formula, case, method, result
fourth intermediate in the aqueous cleavage of the Si-N bond of Si(NH2)3-N(SiH3)2 (a cluster model of silicon nitride) by HF with acetic acid, "3 further explicit waters, etchant at 1 mol/L, its parts already together, associative path; at this point: adduct", ωB97M-V/SMD//B3LYP-D4, bond order (Wiberg) of the Si–N linkage to the departing fragment 0.59; q_IAO(central Si) 1.75 e; leaving-nitrogen IAO charge -1.32 e
intermediate INT1 of aqueous-phase Si–N bond scission by OH⁻ in the Si3N4 model cluster SiF3-NH2, "3 further explicit waters, etchant at 1 mol/L, associative path; at this point: adduct", ωB97M-V/SMD//B3LYP-D4, bond order (Wiberg) of the Si–N linkage to the departing fragment 0.85; q_IAO(central Si) 1.97 e; leaving-nitrogen IAO charge -1.06 e; Wiberg bond order (WBO) of the new silicon–oxygen bond 0.43
first intermediate in the aqueous cleavage of the Si-N bond of Si(NH2)2(OH)-NHSiH3 (a cluster model of silicon nitride) by water (helped by H2PO4⁻), "3 further explicit waters, etchant at 1 mol/L, associative path; at this point: adduct", ωB97M-V/SMD//B3LYP-D4, bond order (Wiberg) of the Si–N linkage to the departing fragment 0.75; q_IAO(central Si) 1.76 e; leaving-nitrogen IAO charge -1.18 e
fifth intermediate in the aqueous cleavage of the Si-N bond of Si(NH2)3-NHSiH3 (a cluster model of silicon nitride) by acid hydrolysis with H3O⁺, "3 further explicit waters, etchant at 1 mol/L, associative path; at this point: adduct", ωB97M-V/SMD//B3LYP-D4, bond order (Wiberg) of the Si–N linkage to the departing fragment 0.49; q_IAO(central Si) 1.74 e; leaving-nitrogen IAO charge -0.96 e
the third intermediate in the aqueous cleavage of the Si-N bond of Si(NHSiH3)2(NH2)-NHSiH3 (a cluster model of silicon nitride) by acid hydrolysis with H3O⁺, "3 further explicit waters, etchant at 1 mol/L, associative path; at this point: adduct", ωB97M-V/SMD//B3LYP-D4, bond order (Wiberg) of the Si–N linkage to the departing fragment 0.41; q_IAO(central Si) 1.74 e; leaving-nitrogen IAO charge -0.93 e; Wiberg bond order (WBO) of the new silicon–oxygen bond 0.74
"intermediate 2 of the aqueous Si(NHSiH3)(NH2)2-NHSiH3 + OH⁻ reaction (silicon nitride cluster model, Si–N cleavage)", "3 further explicit waters, etchant at 1 mol/L, associative path; at this point: adduct", ωB97M-V/SMD//B3LYP-D4, bond order (Wiberg) of the Si–N linkage to the departing fragment 0.33; q_IAO(central Si) 1.72 e; leaving-nitrogen IAO charge -0.96 e; Wiberg bond order (WBO) of the new silicon–oxygen bond 0.59
the first transition state in the aqueous cleavage of the Si-N bond of SiF3-NHSiH3 (a cluster model of silicon nitride) by acid hydrolysis with H3O⁺, "3 further explicit waters, etchant at 1 mol/L, associative path; at this point: Si-O forms", ωB97M-V/SMD//B3LYP-D4, bond order (Wiberg) of the Si–N linkage to the departing fragment 0.84; q_IAO(central Si) 2.02 e; leaving-nitrogen IAO charge -1.20 e; Wiberg index of the developing Si···O bond 0.21
second transition state in the aqueous cleavage of the Si-N bond of Si(OH)3-NH2 (a cluster model of silicon nitride) by two HF, "3 further explicit waters, etchant at 1 mol/L, its parts already together, associative path; at this point: Si-N breaks", ωB97M-V/SMD//B3LYP-D4, bond order (Wiberg) of the Si–N linkage to the departing fragment 0.08; q_IAO(central Si) 1.98 e; leaving-nitrogen IAO charge -0.86 e
the second transition state in the aqueous cleavage of the Si-N bond of Si(NH2)2-NH in the ring Si(NH2)2NH(SiH2NH) (a cluster model of silicon nitride) by acid hydrolysis with H3O⁺, "3 further explicit waters, etchant at 1 mol/L, associative path; at this point: H transfer", ωB97M-V/SMD//B3LYP-D4, bond order (Wiberg) of the Si–N linkage to the departing fragment 0.60; q_IAO(central Si) 1.72 e; leaving-nitrogen IAO charge -1.18 e
third intermediate in the aqueous cleavage of the Si-N bond of Si(NH2)3-N(SiH3)2 (a cluster model of silicon nitride) by HF with HCl, "3 further explicit waters, etchant at 1 mol/L, its parts already together, associative path; at this point: adduct", ωB97M-V/SMD//B3LYP-D4, bond order (Wiberg) of the Si–N linkage to the departing fragment 0.73; q_IAO(central Si) 1.76 e; leaving-nitrogen IAO charge -1.34 e; Wiberg bond order (WBO) of the new silicon–oxygen bond 0.82
first transition state in the aqueous cleavage of the Si-N bond of Si(NHSiH3)2(NH2)-NH2 (a cluster model of silicon nitride) by water, "3 further explicit waters, in pure water, associative path; at this point: Si-O forms", ωB97M-V/SMD//B3LYP-D4, bond order (Wiberg) of the Si–N linkage to the departing fragment 0.55; q_IAO(central Si) 1.74 e; leaving-nitrogen IAO charge -0.79 e; Wiberg index of the developing Si···O bond 0.14
third intermediate in the aqueous cleavage of the Si-N bond of Si(OH)3-NHCH3 (a cluster model of SiCN) by OH⁻, "3 further explicit waters, etchant at 1 mol/L, associative path; at this point: adduct", ωB97M-V/SMD//B3LYP-D4, bond order (Wiberg) of the Si–N linkage to the departing fragment 0.34; q_IAO(central Si) 1.82 e; leaving-nitrogen IAO charge -0.61 e
the sixth intermediate in the aqueous cleavage of the Si-N bond of Si(NH2)2F-NHSiH3 (a cluster model of silicon nitride) by F⁻, "6 further explicit waters, etchant at 1 mol/L, associative path; at this point: adduct", ωB97M-V/SMD//B3LYP-D4, bond order (Wiberg) of the Si–N linkage to the departing fragment 0.60; q_IAO(central Si) 1.80 e; leaving-nitrogen IAO charge -1.17 e; Wiberg bond order (WBO) of the new silicon–oxygen bond 0.73
fifth transition state in the aqueous cleavage of the Si-N bond of Si(OSiH3)(NH2)2-NHSiH3 (a cluster model of silicon oxynitride) by acid hydrolysis with H3O⁺, "3 further explicit waters, etchant at 1 mol/L, associative path; at this point: 3 H transfers", ωB97M-V/SMD//B3LYP-D4, bond order (Wiberg) of the Si–N linkage to the departing fragment 0.59; q_IAO(central Si) 1.75 e; leaving-nitrogen IAO charge -1.13 e
first transition structure for hydrolytic Si–N bond scission aided by H3PO4 in Si(NH2)2(OH)-N(SiH3)2 (a molecular model of silicon nitride) in aqueous medium, "3 further explicit waters, etchant at 1 mol/L, associative path; at this point: Si-O forms", ωB97M-V/SMD//B3LYP-D4, bond order (Wiberg) of the Si–N linkage to the departing fragment 0.76; q_IAO(central Si) 1.79 e; leaving-nitrogen IAO charge -1.33 e; Wiberg index of the developing Si···O bond 0.12
intermediate INT1 of aqueous-phase Si–N bond scission by HF2⁻ in the Si3N4 model cluster Si(OH)3-N(SiH3)2, "3 further explicit waters, etchant at 1 mol/L, associative path; at this point: adduct", ωB97M-V/SMD//B3LYP-D4, bond order (Wiberg) of the Si–N linkage to the departing fragment 0.70; q_IAO(central Si) 1.86 e; leaving-nitrogen IAO charge -1.33 e; Wiberg bond order (WBO) of the new silicon–fluorine bond 0.45
third intermediate in the aqueous cleavage of the Si-N bond of Si(NH2)2(OH)-NHSiH3 (a cluster model of silicon nitride) by HF2⁻ with NH4⁺, "3 further explicit waters, etchant at 1 mol/L, its parts already together, associative path; at this point: adduct", ωB97M-V/SMD//B3LYP-D4, bond order (Wiberg) of the Si–N linkage to the departing fragment 0.61; q_IAO(central Si) 1.83 e; leaving-nitrogen IAO charge -1.17 e
sixth transition state in the aqueous cleavage of the Si-N bond of Si(NHSiH3)2(OH)-NHSiH3 (a cluster model of silicon nitride) by water (helped by H3PO4), "3 further explicit waters, etchant at 1 mol/L, associative path; at this point: Si-N breaks", ωB97M-V/SMD//B3LYP-D4, bond order (Wiberg) of the Si–N linkage to the departing fragment 0.19; q_IAO(central Si) 1.81 e; leaving-nitrogen IAO charge -0.97 e
the third transition state in the aqueous cleavage of the Si-N bond of Si(NH2)2(OH)-N(SiH3)2 (a cluster model of silicon nitride) by HF, "3 further explicit waters, etchant at 1 mol/L, associative path; at this point: Si-O forms and H transfer", ωB97M-V/SMD//B3LYP-D4, bond order (Wiberg) of the Si–N linkage to the departing fragment 0.69; q_IAO(central Si) 1.83 e; leaving-nitrogen IAO charge -1.34 e; Wiberg index of the developing Si···O bond 0.09
first intermediate in the aqueous cleavage of the Si-N bond of Si(NHSiH3)2F-NHSiH3 (a cluster model of silicon nitride) by water, "3 further explicit waters, in pure water, associative path; at this point: adduct", ωB97M-V/SMD//B3LYP-D4, bond order (Wiberg) of the Si–N linkage to the departing fragment 0.75; q_IAO(central Si) 1.77 e; leaving-nitrogen IAO charge -1.18 e; Wiberg bond order (WBO) of the new silicon–oxygen bond 0.39
second transition structure in the reaction where the HF2⁻ anion cleaves the Si–N bond of Si(NHSiH3)2F–NHSiH3 (a molecular model of silicon nitride) in water, "3 further explicit waters, etchant at 1 mol/L, associative path; at this point: 2 H transfers", ωB97M-V/SMD//B3LYP-D4, bond order (Wiberg) of the Si–N linkage to the departing fragment 0.60; q_IAO(central Si) 1.82 e; leaving-nitrogen IAO charge -1.06 e
the second intermediate in the aqueous cleavage of the Si-N bond of Si(NH2)3-NHSi(NH2)3 (a cluster model of silicon nitride) by OH⁻, "3 further explicit waters, etchant at 1 mol/L, associative path; at this point: adduct", ωB97M-V/SMD//B3LYP-D4, bond order (Wiberg) of the Si–N linkage to the departing fragment 0.71; q_IAO(central Si) 1.72 e; leaving-nitrogen IAO charge -1.19 e; Wiberg bond order (WBO) of the new silicon–oxygen bond 0.60
third transition state in the aqueous cleavage of the Si-N bond of Si(OH)2-NH in the ring Si(OH)2NH(SiH2NH)2 (a cluster model of silicon nitride) by F⁻, "3 further explicit waters, etchant at 1 mol/L, associative path; at this point: Si-N breaks and H transfer", ωB97M-V/SMD//B3LYP-D4, bond order (Wiberg) of the Si–N linkage to the departing fragment 0.21; q_IAO(central Si) 1.88 e; leaving-nitrogen IAO charge -0.99 e
first transition state in the aqueous cleavage of the Si-N bond of Si(NHSiH3)2(OH)-NHSiH3 (a cluster model of silicon nitride) by two HF, "3 further explicit waters, etchant at 1 mol/L, its parts already together, associative path; at this point: Si-F forms and H transfer", ωB97M-V/SMD//B3LYP-D4, bond order (Wiberg) of the Si–N linkage to the departing fragment 0.54; q_IAO(central Si) 1.80 e; leaving-nitrogen IAO charge -0.95 e; Wiberg index of the developing Si···F bond 0.10
second intermediate in the aqueous cleavage of the Si-N bond of SiH2(NH2)-NHSiH3 (a cluster model of hydrogen-rich nitride or polysilazane) by HF2⁻, "3 further explicit waters, etchant at 1 mol/L, associative path; at this point: adduct", ωB97M-V/SMD//B3LYP-D4, bond order (Wiberg) of the Si–N linkage to the departing fragment 0.60; q_IAO(central Si) 1.35 e; leaving-nitrogen IAO charge -1.15 e
first transition state in the aqueous cleavage of the Si-N bond of SiH3-NHSiH3 (a cluster model of hydrogen-rich nitride or polysilazane) by F⁻, "3 further explicit waters, etchant at 1 mol/L, associative path; at this point: Si-F forms", ωB97M-V/SMD//B3LYP-D4, bond order (Wiberg) of the Si–N linkage to the departing fragment 0.80; q_IAO(central Si) 0.96 e; leaving-nitrogen IAO charge -1.18 e; Wiberg index of the developing Si···F bond 0.15
the fourth intermediate in the aqueous cleavage of the Si-N bond of Si(NHSiH3)3-NH2 (a cluster model of silicon nitride) by HF with H3PO4, "3 further explicit waters, etchant at 1 mol/L, its parts already together, associative path; at this point: adduct", ωB97M-V/SMD//B3LYP-D4, bond order (Wiberg) of the Si–N linkage to the departing fragment 0.46; q_IAO(central Si) 1.76 e; leaving-nitrogen IAO charge -0.77 e; Wiberg bond order (WBO) of the new silicon–fluorine bond 0.45
first transition structure for hydrolytic Si–N bond scission aided by H2SO4 in Si(NH2)2F-NHSiH3 (a molecular model of silicon nitride) in aqueous medium, "3 further explicit waters, etchant at 1 mol/L, its parts already together, associative path; at this point: Si-O forms", ωB97M-V/SMD//B3LYP-D4, bond order (Wiberg) of the Si–N linkage to the departing fragment 0.84; q_IAO(central Si) 1.88 e; leaving-nitrogen IAO charge -1.20 e; Wiberg index of the developing Si···O bond 0.08
second transition state in the aqueous cleavage of the Si-N bond of Si(NHSiH3)2F-NHSiH3 (a cluster model of silicon nitride) by water (helped by ethylenediamine), "3 further explicit waters, etchant at 1 mol/L, associative path; at this point: H transfer", ωB97M-V/SMD//B3LYP-D4, bond order (Wiberg) of the Si–N linkage to the departing fragment 0.75; q_IAO(central Si) 1.76 e; leaving-nitrogen IAO charge -1.18 e
the second transition state in the aqueous cleavage of the Si-N bond of Si(OH)3-NH2 (a cluster model of silicon nitride) by HF, "3 further explicit waters, etchant at 1 mol/L, associative path; at this point: Si-N breaks", ωB97M-V/SMD//B3LYP-D4, bond order (Wiberg) of the Si–N linkage to the departing fragment 0.14; q_IAO(central Si) 1.96 e; leaving-nitrogen IAO charge -0.83 e
TS1 of aqueous Si-N scission by HF2⁻ (silicon nitride modeled as the cluster Si(NHSiH3)(NH2)2-NH2), "3 further explicit waters, etchant at 1 mol/L, associative path; at this point: Si-F forms", ωB97M-V/SMD//B3LYP-D4, bond order (Wiberg) of the Si–N linkage to the departing fragment 0.54; q_IAO(central Si) 1.75 e; leaving-nitrogen IAO charge -0.80 e; Wiberg index of the developing Si···F bond 0.13
second transition state for Si–N bond cleavage by aqueous F⁻ in the SiCN cluster model Si(CH3)(OH)2-NHSiH3, "3 further explicit waters, etchant at 1 mol/L, associative path; at this point: H transfer", ωB97M-V/SMD//B3LYP-D4, bond order (Wiberg) of the Si–N linkage to the departing fragment 0.48; q_IAO(central Si) 1.79 e; leaving-nitrogen IAO charge -1.05 e